First-principles data

When PbF2 (Fm-3m) is measured, the band gap is 5.0 eV (CaF2 type, approximate). beta-PbF₂ was studied in DFT-HSE06, where its calculated band gap equals 5.73 eV.
KPbF₃ [R3̄, rhombohedral] was studied in PBE0, where its calculated band gap equals 6.23 eV.